| Formula | Symmetry | Case | experiment | Theory | Remark | Formation energy [eV] |
|---|---|---|---|---|---|---|
| monoclinic Mo4S6TeSe | Cm | neutral sulfur-on-molybdenum antisite defect (S_Mo) (site 4 of 4), 24-atom cell, from the pure elements | - | PET-OMat-S+D3(BJ) (machine-learned potential) | - | 4.8 |
| trigonal HfSiC2 | P3m1 | neutral carbon vacancy (V_C) (next to 1 Hf and 3 Si), 32-atom cell, from the pure elements | - | r2SCAN meta-GGA | - | 2.3 |
| In4AlAs4Sb | Cm | neutral Sb interstitial, 30-atom cell, from the pure elements | - | GGA-PBEsol | - | 2.8 |
| orthorhombic CuAlSnO4 | Imma | neutral tin-on-copper antisite defect (Sn_Cu), 28-atom cell, from the pure elements | - | SevenNet-l3i5 (machine-learned potential) | doubtful: it relaxed to a cell whose proportions differ from the given one's by over 8% | 1.5 |
| orthorhombic W2Ta3 | Fmmm | neutral tantalum-on-tungsten antisite defect (Ta_W), 35-atom cell, Ta-rich | - | GGA-PBEsol | - | -0.1 |
| α-quartz silica | P3121 | neutral interstitial lithium (Li_i), 27-atom cell, Si-rich | - | PBE+D3 | doubtful: it includes the strain energy of another functional's geometry | 1.0 |
| ScNi2 | Fd-3m | neutral Ni vacancy, 24-atom cell, Ni-rich | - | PET-OMat-S (machine-learned potential) | - | 2.1 |
| monoclinic GaAl5PAs5 | Pm | neutral interstitial fluorine (F_i), 24-atom cell, from the pure elements | - | RPBE | doubtful: it includes the strain energy of another functional's geometry | -1.8 |
| hexagonal pentatitanium trisilicide | - | neutral titanium vacancy (V_Ti) (8-fold site), 32-atom cell, Si-rich | - | PET-OMat-S (machine-learned potential) | - | 1.5 |
| trigonal Mo2S3Se | P3m1 | neutral molybdenum vacancy (V_Mo) (next to 6 S), 24-atom cell, from the pure elements | - | GGA-PBE | doubtful: it includes the strain energy of another functional's geometry | 6.6 |
| anatase hafnia | - | neutral hafnium vacancy (V_Hf), 30-atom cell, Hf-rich | - | MACE-MPA-0 (machine-learned potential) | - | 16.4 |
| SnGeO4 | Cmmm | neutral Sn vacancy, 24-atom cell, from the pure elements | - | GGA-PBEsol | - | 11.3 |
| orthorhombic FeNiB2 | Amm2 | neutral boron vacancy (V_B) (site 1 of 2), 24-atom cell, from the pure elements | - | PET-OMat-S (machine-learned potential) | - | 0.9 |
| tetragonal cesium superoxide | I4/mmm | neutral oxygen self-interstitial (O_i), under -2% of biaxial strain in the (001) plane, 24-atom cell, Cs-rich | - | AM05 | doubtful: it includes the strain energy of another functional's geometry | 1.5 |
| trigonal Ga5AlAs6 | P3m1 | neutral aluminum self-interstitial (Al_i), 36-atom cell, from the pure elements | - | GGA-PBE | doubtful: it includes the strain energy of another functional's geometry | 2.0 |
| alpha-tantalum | - | neutral lattice vacancy (V_Ta), 32-atom cell, from the pure elements | Ta (Im-3m): vacancy formation energy = 2.8 eV (monovacancy formation enthalpy, positron annihilation) | r2SCAN meta-GGA | - | 3.0 |
| trigonal Sn3SSe5 | P31m | neutral tin vacancy (V_Sn), 27-atom cell, from the pure elements | - | r2SCAN meta-GGA | doubtful: it includes the strain energy of another functional's geometry | 3.3 |
| rhombohedral Cd4Te3Se | R3m | neutral cadmium vacancy (V_Cd) (site 1 of 2), under -3% of biaxial strain in the (111) plane, 32-atom cell, from the pure elements | - | r2SCAN meta-GGA | doubtful: it includes the strain energy of another functional's geometry | 1.7 |
| tetragonal YInV2O8 | I-4 | neutral vanadium vacancy (Vac_V) (site 1 of 2), 24-atom cell, from the pure elements | - | GGA-PBEsol | - | 15.3 |
| trigonal ZrSiC2 | P3m1 | neutral silicon vacancy (V_Si) (site 2 of 2), 32-atom cell, from the pure elements | - | GGA-PBEsol | - | 5.9 |
| monoclinic BiSb3Te6 | Cm | neutral antimony vacancy (V_Sb) (site 2 of 3), 30-atom cell, from the pure elements | - | r2SCAN meta-GGA | doubtful: it includes the strain energy of another functional's geometry | 1.4 |
| trigonal NbWS3Se | P3m1 | neutral sulfur vacancy (V_S) (site 1 of 3), 24-atom cell, from the pure elements | - | r2SCAN meta-GGA | doubtful: it includes the strain energy of another functional's geometry | 3.5 |
| LaAuAl3 | I4mm | neutral N interstitial, 25-atom cell, from the pure elements | - | GGA-PBE | doubtful: it includes the strain energy of another functional's geometry | -0.7 |
| orthorhombic Ga2AlAs2Sb | Imm2 | neutral antimony vacancy (V_Sb), 30-atom cell, from the pure elements | - | SevenNet-l3i5 (machine-learned potential) | - | 2.3 |